Simulation summary

Formula	Case	Theory	Remark	Result
IrCl2 adsorbed on Si-terminated IrSi(011) (axes b < a < c)	-	r2SCAN+rVV10//rev-vdW-DF2	the same calculation in rev-vdW-DF2 missed its lab check	formation energy (reference species: Ir(s), HCl(g), H₂(g)) -1.19 eV
Al(CH3CH(CH2)CH3)Cp adsorbed on Al/Co-terminated CoAl(110)	-	r2SCAN+rVV10//rev-vdW-DF2	the same calculation in rev-vdW-DF2 missed its lab check; the program warned about an electronic state; the slab's lower magnetic state isn't used	formation energy (reference species: Al(s), CH₄(g), H₂(g)) 5.99 eV
CH₃CO* on the Ni-terminated δ-Ni₂Si(100) surface (axes b < a < c)	-	RPBE//rev-vdW-DF2	the same calculation in rev-vdW-DF2 missed its lab check	ΔE_form with CH₄, H₂O and H₂ gases as the energy reference 2.45 eV
interstitial hydrogen in low-density amorphous InGaZnO₄ (5.53 g/cm³)	mean over sites, EF = E_CBM, vs. ½H₂	HSE06	a learned potential made the glass; not checked against measurements; some of its traps are shallow in r2SCAN, and may ionise in a larger cell	charged-state formation energy (q = -1) 0.32 eV
SiClOC(CH₃)(CHC(CH₃)(O)) on the Si-terminated PtSi(011) surface (b < a < c)	-	rev-vdW-DF2	this method missed its lab check	formation energy against CH₄(g), H₂O(g), SiH₄(g), HCl(g) and H₂(g) 1.46 eV
CH3C(CH)CH3 adsorbed on Rh(111)	-	rev-vdW-DF2	this method missed its lab check	E_form using CH₄ gas and H₂ gas as references 2.37 eV
Mo(110) with adsorbed CHCHC(O)CHCHCCH	-	RPBE//rev-vdW-DF2	the same calculation in rev-vdW-DF2 missed its lab check	ΔE_form with CH₄, H₂O and H₂ gases as the energy reference 7.39 eV
CHC* on Si-terminated t-WSi₂(112)	-	r2SCAN+rVV10//rev-vdW-DF2	the same calculation in rev-vdW-DF2 missed its lab check	E_form using CH₄ gas and H₂ gas as references 2.64 eV